First-principles data

With rVV10, we obtain for TeOCl2 (space group Pca2_1) a mass density of 3.954 g/cc, an average nearest-neighbor distance of 2.189 Å, an a-axis lattice constant of 6.878 Å, a unit-cell parameter b of 9.059 Å, a unit-cell parameter c of 5.782 Å and an average distance from the Cl site to the atoms in its nearest-neighbour shell of 2.461 Å.